amorphous HfO2 with 6.7 F per nm², HfCl4 adsorbed on a full inhibitor layer of aniline (bound by aniline → aniline*; 3.3 per nm²), less one molecule per cell,, 1.19 nm² cell, gas at 10 Pa by transition-state theory on rev-vdW-DF2//r²SCAN+rVV10 (remark: not checked against measurements; it binds more strongly between the inhibitors; one patch of a glass that a learned potential made; the slab has a lower form; with estimated vibrations) -> log10 of the equilibrium fractional coverage by the intact molecule, ignoring reactions (250 °C) -4.6
clean TiN(100), reaction C5H7N2* + H2 → IMe + H* at a full inhibitor layer of 1,3-dimethylimidazol-2-ylidene (bound by IMe → C5H7N2* + ½ H2; 3.4 per nm²), 1.78 nm² supercell, gas pressure 10 Pa by transition-state theory on r²SCAN+rVV10 (remark: this method missed its lab check on layers' densities and losses) -> Arrhenius activation energy of desorption of the gaseous product (250 °C) 1.66 eV, log10 of the prefactor of desorption of the gaseous product in s⁻¹ (250 °C) 19.2, log10 of the rate constant of desorption of the gaseous product in s⁻¹ (250 °C) 3.2
methylated amorphous SiO2 with 2.8 Si-CH3/nm² and 1.4 OH/nm² (model of SiOCH), reaction O-H* + Ru(tmm)(CO)3 → O-Ru(CO)3(tmm·H)* (Ru(tmm)(CO)3 = tricarbonyl(trimethylenemethane)ruthenium) at a full inhibitor layer of (3-aminopropyl)triethoxysilane (bound by APTES + H* → SiC7H18NO2* + C2H6O; 0.7 per nm²), 1.45 nm² supercell, gas pressure 10 Pa by transition-state theory on HSE06-D3(BJ)//r²SCAN+rVV10 (remark: not checked against measurements; one patch of a glass that a learned potential made; the slab may have a lower form; with estimated vibrations) -> Arrhenius activation energy of the reaction from the adsorbed state (250 °C) 1.69 eV, log10 of the rate constant of the reaction from the adsorbed state in s⁻¹ (250 °C) -3.2, log10 of the reverse rate constant in s⁻¹ (250 °C) 3.7, log10 of the forward rate per site in s⁻¹, ignoring the reverse reaction (250 °C) -10.6
clean W(110), reaction [C4H9S]* + MoO2Br2 → Br* + [C4H9S]MoO2Br* at a full inhibitor layer of butanethiol (bound by BuSH → C4H9S* + ½ H2; 6.1 per nm²), less one molecule per cell,, simulation cell cross-section 1.48 nm² by r²SCAN+rVV10 (remark: not checked against measurements; the reference layer relaxed to a lower form) -> reaction energy (from the separated reactants to the adsorbed products) -3.88 eV, reaction energy (from the separated reactants to the separated products) 0.67 eV